Formula  Symmetry  Theory  Formation energy [eV/atom]  expt.
Sr$_4$IrPd intermetallic  C2/c  DFT (r2SCAN)  -0.3  -
Ba$_2$Pd$_4$Ge$_3$Bi  P$\bar{4}$m2  DFT (r2SCAN)  -0.7  -
LiInTeSe  I212121  r²SCAN+rVV10  -0.9  -
NaAg$_2$BiO$_4$ (sodium silver bismuth oxide)  P4/nmm  DFT (r2SCAN)  -0.8  -
potassium disulfide (K$_2$S$_2$)  P6$_3$/mmc  r²SCAN+rVV10  -1.1  K2S2 (P-62m): formation enthalpy = -432.2 kJ/mol (298 K)
La$_3$Ag$_2$Al intermetallic  P4/mmm  DFT (r2SCAN)  -0.3  -
Rb$_6$RhF$_{12}$ (rubidium rhodium fluoride)  P$\bar{1}$  DFT (r2SCAN)  -2.4  -
FeIr$_2$ intermetallic  C2/m  DFT (r2SCAN)  -0.1  -
Mn$_4$SiAsP$_2$  Pmm2  DFT (r2SCAN)  -0.4  -
Rb$_3$NaMnCl$_6$ (rubidium sodium manganese chloride)  R$\bar{3}$m  r²SCAN+U+rVV10  -2.0  -
CsK2CrO4  I-42m  r²SCAN+U  -2.0  -
V$_4$CN  P2$_1$/c  DFT (r2SCAN)  -0.8  -
Y$_3$Pd$_2$Sn$_3$ intermetallic  P$\bar{6}$2m  DFT (r2SCAN)  -0.9  -
Ti$_5$Ga$_2$As$_2$ (titanium gallium arsenide)  Cmce  DFT (r2SCAN)  -0.8  -
C$_6$H$_8$IN$_3$O$_2$  P$\bar{1}$  r²SCAN+rVV10  -0.1  -
KBe$_2$PuCl$_8$ (potassium beryllium plutonium chloride)  R$\bar{3}$  r²SCAN+rVV10  -2.0  -
Rb$_2$KIF$_6$  P$\bar{1}$  DFT (r2SCAN)  -2.3  -
NaPdPtO$_4$ (sodium palladium platinum oxide)  Imma  DFT (r2SCAN)  -0.9  -
Sr$_2$Ir$_2$AlSi (strontium iridium aluminum silicide)  P4mm  DFT (r2SCAN)  -0.7  -
Pd5Te8Se2  Cm  r²SCAN+rVV10  -0.3  -
CsLiCrTe$_3$ (cesium lithium chromium telluride)  P2$_1$/m  r²SCAN+rVV10  -0.8  -
CuFeCm$_2$O$_6$  P2$_1$/c  r²SCAN+U  -2.5  -
Cs$_2$Y$_7$CBr$_{18}$  R$\bar{3}$  r²SCAN+rVV10  -2.0  -
Cs$_5$CaNi$_4$F$_{15}$ (cesium calcium nickel fluoride)  P6$_3$/mmc  r²SCAN+U  -2.9  -